Computed values

Formula & Symmetry & System & Functional & Remark & Result & expt. \\
\hline
cubic KTaO$_3$ & - & initial structure: P4mm & LDA & - & energy relative to the Pm-3m structure 0.00 meV/atom; Poisson's ratio (Hill average) 0.245; longitudinal speed of sound in a polycrystal 7.453 km/s; transverse speed of sound in a polycrystal 4.329 km/s; elastic Debye temperature 618.2 K & Poisson's ratio = 0.27, Debye temperature = 594 K (cubic perovskite, from elastic constants) \\
Hf$_4$RhZn & No. 123 & (001) in-plane biaxial strain of +2% & PBEsol+DMFT & - & theoretical band gap 0.00 eV & - \\
AgIr$_2$Sn$_2$ & No. 164 & - & MACE-MPA-0 (machine-learned potential) & - & elastic constant C44 38.91 GPa; Poisson's ratio (Hill average) 0.374; longitudinal speed of sound in a polycrystal 3.679 km/s; transverse speed of sound in a polycrystal 1.649 km/s; elastic Debye temperature 206.0 K & - \\
Y$_4$Sb$_2$S$_3$ & No. 164 & - & rVV10 & - & volume 27.8 Å³/atom & - \\
GeSe2O8 & C2/m & - & PBEsol+D3(BJ) & - & volume 13.8 Å³/atom & - \\
CsAlSi & No. 187 & - & GAM & without LO-TO splitting & top optical phonon 424 cm-1 & - \\
SnPt$_2$S$_2$Te$_3$Se & No. 8 & - & rMS-RPBEl & doubtful: it includes the strain energy of another functional's geometry & energy of formation -0.31 eV/atom & - \\
Ba$_2$NiCu & No. 38 & - & MACE-MPA-0 (machine-learned potential) & doubtful: it relaxed to a cell whose proportions differ from the given one's by over 8% & lowest optical phonon at the zone centre (negative if imaginary) 48.70 cm⁻¹ & - \\
BaTiTa$_2$O$_8$ & No. 12 & - & PBEsol & without LO-TO splitting & top optical phonon 928 cm-1 & - \\
Ni$_2$AuCd & No. 123 & uniaxial strain ε = +1% along [100] & HSE06 & - & lowest optical phonon at the zone centre (negative if imaginary) 71.55 cm⁻¹ & - \\
Hf2Pt2ZnHg & C2/m & -0.8% biaxial strain in the (001) plane & r2SCAN & without LO-TO splitting & top optical phonon 199 cm-1 & - \\
AlV$_3$O$_6$ & No. 146 & - & PBEsol+SOC & not the ground state & net moment 0.60 μB/atom & - \\
InGa3Al2As6 & P3m1 & - & r2SCAN+D4 & - & theoretical smallest direct gap 0.659 eV & - \\
Sn$_6$STe$_5$ & No. 164 & -4.5% equibiaxial strain in (10-10), other strain components zero & PET-OMat-S (machine-learned potential) & - & energy relative to the unstrained cell 41.34 meV/atom; mean in-plane stress, positive in tension -5.251 GPa & - \\
CrMoNi$_8$ & No. 83 & - & r2SCAN & - & density of states within about 0.2 eV of the Fermi level 1.110 states/eV per atom & - \\
NbCdGa2 & P4/mmm & - & PET-OMat-S (machine-learned potential) & - & energy of formation -0.05 eV/atom & - \\
NbBSe & No. 166 & - & rVV10 & without LO-TO splitting & top optical phonon 624 cm-1 & - \\
ZrNb$_3$CN$_3$ & No. 38 & - & PET-OMAD-S (machine-learned potential) & - & energy of formation -1.25 eV/atom & - \\
Ba2BiNbO6 & C2/m & - & PBEsol & - & lowest optical phonon at the zone centre (negative if imaginary) 61.34 cm⁻¹; mean electronic relative permittivity 6.061; long-wavelength refractive index (mean over directions) 2.462 & - \\
InAl2GaP3As & Amm2 & - & MACE-MPA-0+D3(BJ) (machine-learned potential) & - & highest zone-centre vibration of the computed cell 430.4 cm⁻¹; energy of mixing from InGa3P3As and InAl3P3As in the Amm2 structure -2.791 meV/atom & - \\
WO$_3$ & No. 57 & uniaxial strain ε = +0.75% along [100] & HSE06 & - & theoretical smallest direct gap 2.623 eV & unstrained WO3 (P21/c): smallest direct gap = 3.5 eV (direct optical gap, photoelectrochemical) \\
CoNi$_2$Pd & No. 166 & - & HSE06 & doubtful: the cells may be in different spin or electronic states, so their differences needn't come from the stated change & energy of formation -0.09 eV/atom & - \\
Nb6MoPt & Pm-3 & - & vdW-DF-cx & - & density of states within about 0.2 eV of the Fermi level 1.047 states/eV per atom & - \\
3R-ScCuO$_2$ & - & - & PET-MAD-S 1.6 (machine-learned potential) & - & mean lattice thermal conductivity at 300 K 23.96 W/(m K); lattice thermal conductivity across the c axis at 300 K 17.71 W/(m K); lattice thermal conductivity along the c axis at 300 K 36.47 W/(m K); mean lattice thermal conductivity at 300 K with a single isotope of each element 24.43 W/(m K) & - \\